We ran r2SCAN on HSE06 geometries on the boron–beryllium complex (B_Al–Be_Al) in AlN (charge 0, spin 1/2, about C1 symmetry, nucleus: Al with 4 N at 1.86 to 1.96 Å, 1.96 Å from the atom with the most spin) (remark: the isotropic part lacks core polarization) and found that its a_iso(²⁷Al) is -24.6 MHz and its ²⁷Al anisotropic hyperfine constant b (A∥ = a + 2b) is 0.87 MHz. When the silicon–silicon complex (Si_Al–Si_Al) in θ-Al2O3 (charge +1, spin 1/2, on the Al site with 4 O at a mean 1.77 Å and the Al site with 4 O at a mean 1.77 Å, about Cs symmetry, nucleus: Al with 6 O at 1.86 to 2.00 Å, 3.31 Å from the atom with the most spin) is calculated with r2SCAN on HSE06 geometries (remark: this charge is never the stable one; the isotropic part lacks core polarization), the a_iso(²⁷Al) is 75.5 MHz and the ²⁷Al anisotropic hyperfine constant b (A∥ = a + 2b) is 4.09 MHz.